Simulation summary

interstitial O in amorphous In-Ga-Zn-O with an In:Ga:Zn atomic ratio of 4:1:1, at a site where it rests at charge 0 as a peroxide ion, with O bonded to Ga at 1.94 Å, Zn at 2.11 Å, In at 2.47 Å, and O bonded to In at 2.25 Å, In at 2.29 Å
functional: DD-PBE0
remark: a learned potential made the glass; not checked against measurements, and a related check on crystals missed; one site in one model
E$_{CBM}$ - E(0/-2): 1.03 eV
E(0/-2) - E$_{VBM}$: 1.95 eV

N on O's site in amorphous In-Zn oxide (In:Zn = 1:3), at an O site originally bonded to Zn at 1.98 Å, Zn at 2.03 Å, Zn at 2.04 Å, In at 2.06 Å
functional: HISS
remark: a learned potential made the glass; not checked against measurements, and a related check on crystals missed; one site in one model
E$_{CBM}$ - E(+1/-1): 0.89 eV
E(+1/-1) - E$_{VBM}$: 1.92 eV

O_i in amorphous InGaZnO$_4$ with a low mass density of 5.24 g/cm³, at a site where it rests at charge 0 as a peroxide ion, with O bonded to Zn at 1.96 Å, Zn at 2.10 Å, In at 2.23 Å, and O bonded to Zn at 2.01 Å, In at 2.32 Å
functional: r2SCAN
remark: a learned potential made the glass; not checked against measurements, and a related check on crystals missed; the RPA puts such levels lower in energy; one site in one model
E$_{CBM}$ - E(0/-2): 0.86 eV

N-for-O substitution in amorphous In-Zn oxide with 1 In to every 1 Zn, at an O site originally bonded to In at 2.08 Å, In at 2.09 Å, In at 2.26 Å, In at 2.33 Å
functional: r2SCAN
remark: a learned potential made the glass; not checked against measurements, and a related check on crystals missed; a single hole may be bound too weakly; one site in one model; includes a lasting rearrangement of the glass
E$_{CBM}$ - E(0/-1): 0.43 eV
E(0/-1) - E$_{VBM}$: 0.48 eV